Calculated properties

## monoclinic HfO2 in P21/c, Sc on Hf's site next to a vacancy of O, on the O site with 3 Hf neighbours at a mean 2.08 Å, net spin 1 μB at charge 0 and 0 μB at charge -1, in a metastable form at charge -1
DD-r2SCAN results
remark: the host also self-traps holes; such values missed their lab check
emission width at 0 K (hole capture at charge -1): 0.50 eV

## 3C-SiC, point defect W_Si, net spin moment: 0 μB for charge +2, 1 μB for charge +1
HSE06 results
remark: such values missed their lab check
emission width at 0 K (electron capture at charge +2): 0.39 eV
emission width at 0 K (hole capture at charge +1): 0.40 eV